| Crystal | Symmetry | Case | Functional | Remark | Result |
|---|---|---|---|---|---|
| gaseous ScCl3(thf) | - | name: trichloro(tetrahydrofuran)scandium | binary-encounter-Bethe (BEB) theory on Hartree-Fock orbitals with an ωB97M-V threshold | not checked against measurements | total electron-impact ionization cross section at 100 eV 22.1 Å²; total electron-impact ionization cross section at 200 eV 17.6 Å²; total electron-impact ionization cross section at 500 eV 10.4 Å²; total electron-impact ionization cross section at 1000 eV 6.29 Å² |
| clean (001) surface of Si₀.₇₅Ge₀.₂₅, 2×1-reconstructed | - | band of the scissor of PH2 bonded to Si (one mode per cell) at the reacting site after the step PH3(g) → PH2* + H* (at the two atoms of one dimer (bare Si and bare Si)), 2.4 nm² supercell | DFT (PBEsol) | not checked against measurements; the product may have lower forms; rough, from few k-points | infrared intensity (per cell, summed over both in-plane directions) 34 km/mol |
| wurtzite GaN | - | complex of a substitutional Ca impurity at the Ga site and a substitutional Be impurity at the Ga site, net magnetization 1 μB (q = -1), 0 μB (q = -2) | HSE06 + one-dimensional multiphonon theory | the pair isn't bound at some charges; depends on where the coupling is taken; such values missed their lab check badly, and real capture can be far faster | direct multiphonon capture cross-section at 300 K (electron capture at charge -1) 6.7e-22 cm²; direct multiphonon capture cross-section at 150 K (electron capture at charge -1) 5.1e-23 cm²; direct multiphonon capture cross-section at 450 K (electron capture at charge -1) 5.1e-21 cm²; direct multiphonon capture coefficient at 300 K (electron capture at charge -1) 1.7e-14 cm³/s; activation energy of the capture cross-section near 300 K (electron capture at charge -1) 0.12 eV |
| bare 4H-polytype SiC(11-20) | - | surface C atom (bonded to 3 Si, and to P of the adsorbate; level with the adsorbate-free surface's top heavy atom) beside reacted PH3 (split into PH2 (on C) and H (on Si)), adsorbate coverage of 0.93 per nm² | PBEsol ΔSCF on r2SCAN+rVV10 geometries | its lab check passed, but had no case like this; other products may be lower | core-level C 1s binding energy (from the vacuum level of the adsorbate-free surface, calibrated to one measured line) 289.35 eV; core-level C 1s binding-energy shift (relative to the substrate's own line) 1.25 eV |
| SiO₂(101) (α-cristobalite, 4.9 single silanols/nm²) | - | band of the skeletal bend at CH bonded to two C and Hf (the lower in wavenumber of 2 such; 4 modes per cell) at the reacting site after the step O-Hf(C5H5)2Cl* + H2O → O-Hf(C5H5)2(OH)* + HCl (earlier: HfCp2Cl2 binds at O-H and loses Cl as HCl), 1.6 nm² supercell | rev-vdW-DF2 | such values missed their lab check in r2SCAN+rVV10; the product may have lower forms | harmonic wavenumber (intensity-weighted mean) 612 cm-1 |
| non-crystalline Ga-Zn oxide of metal composition Ga:Zn = 1:5 | - | hydroxyl's O at interstitial H (charge +1) | HSE06 ΔSCF on r2SCAN geometries | a learned potential made the glass; without the cell's charged background, about 0.2 eV higher per unit of positive charge; some sites include a lasting rearrangement of the glass | core-level O 1s binding-energy shift (relative to its element's mean in the defect-free film, mean over 28 sites) 1.51 eV; core-level O 1s binding-energy shift (relative to its element's mean in the defect-free film, lowest of 28 sites) 0.50 eV; core-level O 1s binding-energy shift (relative to its element's mean in the defect-free film, highest of 28 sites) 2.33 eV; core-level O 1s binding-energy shift (relative to its element's mean in the defect-free film, mean over the 5 sites where it's bonded to 1 Ga and 2 Zn) 2.06 eV; core-level O 1s binding-energy shift (relative to its element's mean in the defect-free film, mean over the 19 sites where it's bonded to 3 Zn) 1.44 eV |
| NH₂/NH-terminated β-Si₃N₄(0001) with 6.0 NH₂ nm⁻² and 6.0 NH nm⁻² | - | Co atom (in a molecule with no bond to the surface; bonded to 5 C and Co; one of 2 alike) of intact adsorbed dicobalt hexacarbonyl tert-butylacetylene, adsorbate coverage of 0.67 per nm² | r2SCAN+rVV10 | - | shortest bond length Co-C 1.74 Å; longest bond length Co-C 1.97 Å; bond length Co-Co 2.45 Å; height above the adsorbate-free surface's top heavy atom 3.6 Å |
| excess sulfur atom in a-TiSi | - | in one cell, at the highest saddle of the easiest endless path, with nearby atoms Ti 2.16, Si 2.33, Ti 2.42, Si 2.43, Ti 2.45 Å away, without zero-point energy | DFT (r2SCAN) | not checked against measurements; for H in metallic glasses such barriers are mostly above the measured ones; a learned potential made the glass | activation energy of permeation (per atom, from triplet S2 gas) 0.67 eV |
| isolated Bi adatom on Ta(100) | - | - | RPBE | the same calculation in r2SCAN+rVV10 missed its lab check on metal adatoms | adsorption energy from the free atom (negative if bound) -4.262 eV |
| GaAs(100)-(2×2), ending in As dimers with one H each | - | etch step *AsH + HI(g) → I (on 2 Ga) + *AsH-H (HI splitting its H-I bond), surface unit cell of 1.28 nm² | rev-vdW-DF2//r2SCAN+rVV10 | not checked against measurements | activation barrier (from the adsorbed state) 0.52 eV; transition-state energy (relative to the separated reactants) 0.19 eV; reverse barrier 1.11 eV; overall barrier (largest rise from any state to a later one) 0.52 eV |
| wurtzite AlN | P63mc | C on Al's site, net spin 0 μB at charge +1 and 1 μB at charge 0 | r2SCAN + one-dimensional multiphonon theory with HSE06 coupling | one vibration describes it poorly; the carrier changes its orbital on the way; from an extrapolated curve; near or past the s-wave limit, so it only shows fast capture; such values missed their lab check badly, and real capture can be far faster | direct multiphonon capture cross-section at 300 K (electron capture at charge +1) 2e-13 cm² |
| cubic CoSi | P2₁3, cubic | bound Cl–vacancy pair, with the vacancy on the Co site,, Cl with 5 Si and 2 Co neighbors | r2SCAN+rVV10 on rescaled r2SCAN geometries | not checked against measurements; the small cell strains the interstitial, raising its energy | binding energy of interstitial Cl to the vacancy (positive if they attract, without zero-point energy) 3.76 eV; binding energy of interstitial Cl to the vacancy (positive if they attract, with zero-point energy from r2SCAN) 3.79 eV |
| Ge-Ge bond of the germanium cluster model Ge(GeH₃)₂(OH)-GeH₃ undergoing oxidation by H₂O₂ plus HF in aqueous solution | - | +3 explicit H2O, [preassociated etchant] = 1 M, stepwise oxidation | PBE0-D3(BJ)/SMD//B3LYP-D4 | this method missed its lab check | Gibbs energy of the reactant complex relative to the separated reactants (25 °C) 8.3 kJ/mol; Gibbs energy of the intermediate relative to the separated reactants (adduct, 25 °C) 29.8 kJ/mol; Gibbs energy of the second transition state relative to the separated reactants (Ge-O forms, Ge-Ge breaks, O-O breaks and H transfer, 25 °C) 128.3 kJ/mol; Gibbs energy of the product complex relative to the separated reactants (25 °C) -350.3 kJ/mol |
| an As dangling bond (backed by one As, one Ga and one In) with added O near the interface of Al2O3 on As-terminated In0.5Ga0.5As(001) | - | 0.9 Å into the In0.5Ga0.5As from interface 1, the upper As-terminated (001) face of In0.5Ga0.5As against Al2O3 | hybrid DFT (HSE06) | one site in one model; the passivant doesn't stay bonded at the defect; the defect moves or rebonds away from this site | net spin moment (charge state -3) 0.00 μB; length of the O atom's shortest bond, to Al (charge state -3) 1.776 Å; intrinsic atomic orbital (IAO) charge of the O atom (charge state -3) -0.91 e |
| non-crystalline In-Ga oxide of metal composition In:Ga = 1:5 | - | O atom (bonded to 1 In and 3 Ga; to 3 Ga without the defect; 2.57 Å from the defect) at interstitial H (charge -1; as H on metal; nearest metals Ga at 1.7 Å, Ga at 1.8 Å, Ga at 2.7 Å, Ga at 3.2 Å and Ga at 3.2 Å) | HSE06 on r2SCAN geometries | such values missed their lab check; a learned potential made the glass; usually not the lowest form at this charge | quadrupole coupling C_Q of ¹⁷O 2.06 MHz |
| cubic diamond (C) | - | substitutional Hg, charge 0, spin 1, about C2v symmetry, nucleus: C with 4 C at 1.53 to 1.58 Å, 3.8 Å from the atom with the most spin, mean of 2 alike | r2SCAN on HSE06 geometries | in a test radical the isotropic part was over 25% off the all-electron value | isotropic ¹³C hyperfine coupling a 6.76 MHz; axial ¹³C hyperfine coupling b (A∥ = a + 2b) 0.58 MHz |